DFT results

gaseous RuCpMe(CO), name: carbonyl(cyclopentadienyl)(methyl)ruthenium / binary-encounter-Bethe (BEB) theory on Hartree-Fock orbitals with an ωB97M-V threshold (remark: not checked against measurements; Hartree-Fock's electronic state may differ from DFT's) / total electron-impact ionization cross section at 8 eV 0.0821 Å² / total electron-impact ionization cross section at 10 eV 0.606 Å² / total electron-impact ionization cross section at 12 eV 1.67 Å² / total electron-impact ionization cross section at 15 eV 3.61 Å² / total electron-impact ionization cross section at 20 eV 7.82 Å² / total electron-impact ionization cross section at 30 eV 14.4 Å²
gaseous IrCp(thf), name: (cyclopentadienyl)(tetrahydrofuran)iridium / binary-encounter-Bethe (BEB) theory on Hartree-Fock orbitals with an ωB97M-V threshold (remark: not checked against measurements; Hartree-Fock's electronic state may differ from DFT's; a ground state's spin is unsure) / total electron-impact ionization cross section at 8 eV 1.26 Å² / total electron-impact ionization cross section at 10 eV 2.76 Å² / total electron-impact ionization cross section at 12 eV 4.57 Å² / total electron-impact ionization cross section at 15 eV 7.50 Å² / total electron-impact ionization cross section at 20 eV 13.3 Å² / total electron-impact ionization cross section at 30 eV 22.0 Å²
gaseous InMe(iPr), name: isopropyl(methyl)indium / binary-encounter-Bethe (BEB) theory on Hartree-Fock orbitals with an ωB97M-V threshold (remark: not checked against measurements) / total electron-impact ionization cross section at 8 eV 0.306 Å² / total electron-impact ionization cross section at 10 eV 0.924 Å² / total electron-impact ionization cross section at 12 eV 1.63 Å² / total electron-impact ionization cross section at 15 eV 3.10 Å² / total electron-impact ionization cross section at 20 eV 6.54 Å² / total electron-impact ionization cross section at 30 eV 11.2 Å²
gaseous Hf(OMe)2, name: dimethoxohafnium / binary-encounter-Bethe (BEB) theory on Hartree-Fock orbitals with an ωB97M-V threshold (remark: not checked against measurements; Hartree-Fock's electronic state may differ from DFT's) / total electron-impact ionization cross section at 8 eV 0.629 Å² / total electron-impact ionization cross section at 10 eV 1.60 Å² / total electron-impact ionization cross section at 12 eV 2.37 Å² / total electron-impact ionization cross section at 15 eV 3.86 Å² / total electron-impact ionization cross section at 20 eV 6.38 Å² / total electron-impact ionization cross section at 30 eV 10.1 Å²
gaseous MoOCl(NMe2), name: chloro(dimethylamido)oxomolybdenum / binary-encounter-Bethe (BEB) theory on Hartree-Fock orbitals with an ωB97M-V threshold (remark: not checked against measurements; Hartree-Fock's electronic state may differ from DFT's; a ground state's spin is unsure) / total electron-impact ionization cross section at 8 eV 0.00832 Å² / total electron-impact ionization cross section at 10 eV 0.191 Å² / total electron-impact ionization cross section at 12 eV 0.508 Å² / total electron-impact ionization cross section at 15 eV 1.79 Å² / total electron-impact ionization cross section at 20 eV 5.09 Å² / total electron-impact ionization cross section at 30 eV 10.1 Å²
gaseous ZrCl2(NEt2), name: dichloro(diethylamido)zirconium / binary-encounter-Bethe (BEB) theory on Hartree-Fock orbitals with an ωB97M-V threshold (remark: not checked against measurements; Hartree-Fock's electronic state may differ from DFT's) / total electron-impact ionization cross section at 8 eV 0.197 Å² / total electron-impact ionization cross section at 10 eV 0.531 Å² / total electron-impact ionization cross section at 12 eV 1.02 Å² / total electron-impact ionization cross section at 15 eV 3.22 Å² / total electron-impact ionization cross section at 20 eV 8.37 Å² / total electron-impact ionization cross section at 30 eV 15.6 Å²
gaseous Si(NH2)(OMe)2, name: amidodimethoxosilicon / binary-encounter-Bethe (BEB) theory on Hartree-Fock orbitals with an ωB97M-V threshold (remark: not checked against measurements) / total electron-impact ionization cross section at 8 eV 0.0769 Å² / total electron-impact ionization cross section at 10 eV 0.365 Å² / total electron-impact ionization cross section at 12 eV 0.654 Å² / total electron-impact ionization cross section at 15 eV 1.70 Å² / total electron-impact ionization cross section at 20 eV 4.18 Å² / total electron-impact ionization cross section at 30 eV 8.52 Å²
gaseous RuCpH(CO), name: carbonyl(cyclopentadienyl)hydridoruthenium / binary-encounter-Bethe (BEB) theory on Hartree-Fock orbitals with an ωB97M-V threshold (remark: not checked against measurements; Hartree-Fock's electronic state may differ from DFT's) / total electron-impact ionization cross section at 8 eV 0.0696 Å² / total electron-impact ionization cross section at 10 eV 0.550 Å² / total electron-impact ionization cross section at 12 eV 1.46 Å² / total electron-impact ionization cross section at 15 eV 3.27 Å² / total electron-impact ionization cross section at 20 eV 6.86 Å² / total electron-impact ionization cross section at 30 eV 12.6 Å²